First-principles data

rutile TiO2 (P42/mnm, no. 136), Ce_Ti defect, 1 in 8 by HSE06 (remark: doubtful: the cell isn't fully relaxed) => calculated widest gap in the density of states around E_F 3.757 eV, calculated HOMO-LUMO energy gap ΔE_HL 3.757 eV [observed: undoped TiO2 (rutile, P42/mnm): band gap 3.05 eV (298 K)]